Computed values

AM05 gives the (11-20) surface of WC-type NbN [P-6m2] (8.8 Å film) (remark: doubtful: it includes the strain energy of another functional's geometry) a surface formation energy of 3.1 J m-2. PBE+D3(BJ) predicts that N at the O position (site 1 of 3) in InAlO₃ [R3m] (N doping level: 16.7%) has a unit-cell edge length a of 3.255 angstrom, a c-axis lattice parameter of 18.35 angstrom, an average distance from the dopant atom to the nearest neighboring atom of 1.954 angstrom and a relative change in mean atomic volume of 1.494 %. RPBE gives TiSe (100) [Pnma] (d_slab = 6.4 Å) a calculated band gap of 0.0 eV. BLYP predicts that Zr₂Fe [I4/mcm] has a near-Fermi-level density of states (DOS, window half-width ≈ 0.2 eV) of 0.985 states/eV per atom. DFT (PBE) predicts that a neutral Ge monovacancy (site 1 of 3) in Sn₃Ge₃N₈ [Pm] (28-atom supercell, referenced to the pure elements) (remark: doubtful: it includes the strain energy of another functional's geometry) has a defect formation energy of 8.1 eV. HSE03 gives Cl at the Te position (site 4 of 4) in InGa₃Te₄ [P3m1] (doped with 6.25% chlorine and biaxially strained by +2% in the (0001) plane) (remark: doubtful: the step to a band edge, which was taken from another method's bands, may not hold here) a calculated energy gap between occupied and unoccupied states of 0.000 eV. DFT (PBE) gives Co₂Cr₃FeO₈ [R-3m] (remark: not the ground state) a magnetic moment of 1.1 Bohr magnetons per atom. DFT (r2SCAN) gives the (100) surface of ZrO2 [C2/m] (6.3 Å film) an E_vac − E_VBM of 7.8 eV. PBE+D3(BJ) predicts that LaSnPb₂ [P4/mmm] has a G_VRH of 27.28 GPa, a Hill-averaged Young's modulus of 70.38 GPa, a Poisson's ratio from the Hill-averaged bulk and shear moduli of 0.290, a longitudinal acoustic velocity (polycrystalline average) of 3.067 km/s, a polycrystalline transverse sound velocity of 1.669 km/s and a Debye temperature ΘD from the average sound velocity of 181.5 K. SevenNet-l3i5 (machine-learned potential) gives N at the O position in CsO [Immm] (sublattice concentration 1/16) a substitutional energy of 2.5 eV. PBE+D3 predicts that the (11-20) surface of GaAl3N4 [P3m1] (6.3 Å film) (remark: doubtful: it includes the strain energy of another functional's geometry) has a surface formation energy of 2.4 J m-2. WC predicts that In₃GaP₄ [P-43m] has a conduction-band effective mass of 0.06 mₑ. DFT (r2SCAN) predicts that MnFePt₆ [Fm-3m] (remark: not the ground state) has a near-Fermi-level density of states (DOS, window half-width ≈ 0.4 eV) of 0.684 states/eV per atom, a spin polarisation near the Fermi level of -3.30 % and a largest local spin magnetic moment μ_spin of 4.081 Bohr magnetons. PET-OMAD-S (machine-learned potential) predicts that the (110) surface of LiSc2Pt [Fm-3m] (9.2 Å film) has a surface formation energy of 1.3 J m-2. DFT (r2SCAN) predicts that RuIr (11-20) [R-3m] (d_slab = 4.0 Å) has a surface formation energy of 3.0 J m-2. MACE-MPA-0 (machine-learned potential) gives AlIn₂B₃N₆ [Cm] a V/N of 11 A^3/atom.